Calculated properties

According to r2SCAN, RhCu6 (R-3m) has a volume-normalised absorption cross-section of a small spherical particle in water over 400–700 nm of 18 μm²/μm³ and a volume-normalised absorption cross-section of a small spherical particle in water over 700–1350 nm of 3.6 μm²/μm³.
At the r2SCAN level, ScIrAs (P6̄2m) shows a volume-normalised absorption cross-section of a small spherical particle in water over 400–700 nm of 11 μm²/μm³ and a volume-normalised absorption cross-section of a small spherical particle in water over 700–1350 nm of 5.0 μm²/μm³.